Simulation summary

DD-RSH-CAM predicts that a Pt substitutional on Ge (PtGe) in ordered GeSe0.75S0.25 (space group P-1) (ordered alloy, Wyckoff position 2i with 1 S and 2 Se neighbors at an average distance of 2.53 Å) has a nearest-neighbour distance dNN of Pt (neighbour: Se), charge -2 of 2.47 Å and a magnitude of the Pt displacement from its lattice site for defect charge -2 of 0.97 Å.